{"formula": "WO3", "sg": "P-421m", "case": "+1.5% biaxial strain in the (001) plane", "xc": "SCAN+rVV10", "strain energy [meV atom⁻¹]": 2.581, "⟨σ∥⟩ (tension positive) [GPa]": 2.146}